Calculated properties

amorphous In-Ga-Zn oxide (In:Ga:Zn = 1:3:6), nearest metal to an H on metal at an O vacancy holding one H (charge +1) by r2SCAN ΔSCF (remark: not checked against measurements; a learned potential made the glass; some sites include a lasting rearrangement of the glass) → 1σ scatter in ΔEB(Ga 2p) over 8 sites where the atom is Ga 0.26 eV
amorphous mixed oxide of indium, gallium and zinc in the atomic proportions 4:2:3, metal with a share of the trapped electrons at interstitial H (charge -1; with two electrons trapped on metals) by HSE06 ΔSCF on r2SCAN geometries (remark: not checked against measurements; a learned potential made the glass; some sites include a lasting rearrangement of the glass; most sites are probably less stable than at charge +1) → 1σ scatter in ΔEB(Ga 2p) over 4 sites where the atom is Ga 0.19 eV
amorphous Ga-Zn-O with Ga:Zn = 5:1, metal with a share of the trapped electrons at an O vacancy holding one H (charge -1; with two electrons trapped on metals) by r2SCAN ΔSCF (remark: not checked against measurements; a learned potential made the glass; most sites are probably less stable than at charge +1) → 1σ scatter in ΔEB(Ga 2p) over 12 sites where the atom is Ga 0.17 eV
amorphous In-Ga-Zn oxide (In:Ga:Zn = 1:3:2), nearest metal to an H on metal at an O vacancy holding one H (charge -1; with two electrons trapped on metals) by HSE06 ΔSCF on r2SCAN geometries (remark: not checked against measurements; a learned potential made the glass; some sites may ionize in a larger cell; some sites include a lasting rearrangement of the glass; most sites are probably less stable than at charge +1) → 1σ scatter in ΔEB(Ga 2p) over 10 sites where the atom is Ga 0.23 eV
amorphous InGaZnO4 cooled from the melt at 3 K/ps, nearest metal to an H on metal at an O vacancy holding two H (charge +2) by r2SCAN ΔSCF (remark: not checked against measurements; a learned potential made the glass; some sites include a lasting rearrangement of the glass) → 1σ scatter in ΔEB(Ga 2p) over 5 sites where the atom is Ga 0.20 eV
amorphous Ga-Zn-O with Ga:Zn = 2:1, metal with a share of the trapped electrons at an O vacancy holding one H (charge -1; with two electrons trapped on metals) by r2SCAN ΔSCF (remark: not checked against measurements; a learned potential made the glass; some sites include a lasting rearrangement of the glass; most sites are probably less stable than at charge +1) → 1σ scatter in ΔEB(Ga 2p) over 11 sites where the atom is Ga 0.17 eV
amorphous mixed oxide of indium, gallium and zinc in the atomic proportions 1:2:1, nearest metal to an H on metal at an O vacancy holding one H (charge -1; with two electrons trapped on metals) by LAK ΔSCF on r2SCAN geometries (remark: not checked against measurements; a learned potential made the glass; some sites may ionize in a larger cell; some sites aren't minima in HSE06; some sites include a lasting rearrangement of the glass; most sites are probably less stable than at charge +1) → 1σ scatter in ΔEB(Ga 2p) over 8 sites where the atom is Ga 0.17 eV
amorphous In-Ga-O with In:Ga = 3:1, metal with a share of the trapped electrons at interstitial H (charge -1; with two electrons trapped on metals) by r2SCAN ΔSCF (remark: not checked against measurements; a learned potential made the glass; some sites may ionize in a larger cell; some sites include a lasting rearrangement of the glass; most sites are probably less stable than at charge +1) → 1σ scatter in ΔEB(Ga 2p) over 4 sites where the atom is Ga 0.22 eV
amorphous In-Ga-O with In:Ga = 1:1, metal with a share of the trapped electrons at an O vacancy holding one H (charge -1; with two electrons trapped on metals) by LAK ΔSCF on r2SCAN geometries (remark: not checked against measurements; a learned potential made the glass; some sites may ionize in a larger cell; most sites are probably less stable than at charge +1) → 1σ scatter in ΔEB(Ga 2p) over 4 sites where the atom is Ga 0.08 eV, 1σ scatter in ΔEB(In 3d) over 13 sites where the atom is In 0.33 eV
amorphous Ga2O3, metal with a share of the trapped electrons at interstitial H (charge -1; with two electrons trapped on metals) by r2SCAN ΔSCF (remark: not checked against measurements; a learned potential made the glass; most sites include a lasting rearrangement of the glass; most sites are probably less stable than at charge +1) → 1σ scatter in ΔEB(Ga 2p) over 29 sites where the atom is Ga 0.28 eV
amorphous mixed oxide of indium, gallium and zinc in the atomic proportions 1:1:2, nearest metal to an H on metal at interstitial H (charge -1) by LAK ΔSCF on r2SCAN geometries (remark: not checked against measurements; a learned potential made the glass; some sites include a lasting rearrangement of the glass; most sites probably have a lower form) → 1σ scatter in ΔEB(Ga 2p) over 5 sites where the atom is Ga 0.22 eV, 1σ scatter in ΔEB(Zn 2p) over 14 sites where the atom is Zn 0.28 eV
amorphous mixed oxide of indium, gallium and zinc in the atomic proportions 2:3:1, nearest metal to an H on metal at an O vacancy holding one H (charge +1) by LAK ΔSCF on r2SCAN geometries (remark: not checked against measurements; a learned potential made the glass; some sites include a lasting rearrangement of the glass) → 1σ scatter in ΔEB(Ga 2p) over 6 sites where the atom is Ga 0.18 eV
amorphous In-Ga-O with In:Ga = 1:5, nearest metal to an H on metal at an O vacancy holding one H (charge +1) by LAK ΔSCF on r2SCAN geometries (remark: not checked against measurements; a learned potential made the glass; some sites include a lasting rearrangement of the glass) → 1σ scatter in ΔEB(Ga 2p) over 6 sites where the atom is Ga 0.31 eV
amorphous Ga-Zn-O with Ga:Zn = 1:1, metal atom (of those within 4 Å) whose 1s level changes most at interstitial H (charge +1) by HSE06 ΔSCF on r2SCAN geometries (remark: not checked against measurements; a learned potential made the glass; some sites include a lasting rearrangement of the glass) → 1σ scatter in ΔEB(Ga 2p) over 5 sites where the atom is Ga 0.27 eV
amorphous mixed oxide of indium, gallium and zinc in the atomic proportions 1:1:4, nearest metal to an H on metal at interstitial H (charge -1) by LAK ΔSCF on r2SCAN geometries (remark: not checked against measurements; a learned potential made the glass; some sites include a lasting rearrangement of the glass; most sites probably have a lower form) → 1σ scatter in ΔEB(Ga 2p) over 4 sites where the atom is Ga 0.34 eV, 1σ scatter in ΔEB(Zn 2p) over 10 sites where the atom is Zn 0.16 eV
amorphous mixed oxide of indium, gallium and zinc in the atomic proportions 3:1:2, metal atom (of those within 4 Å) whose 1s level changes most at interstitial H (charge +1) by LAK ΔSCF on r2SCAN geometries (remark: not checked against measurements; a learned potential made the glass; some sites aren't minima in HSE06; some sites include a lasting rearrangement of the glass) → 1σ scatter in ΔEB(Ga 2p) over 6 sites where the atom is Ga 0.39 eV, 1σ scatter in ΔEB(In 3d) over 10 sites where the atom is In 0.23 eV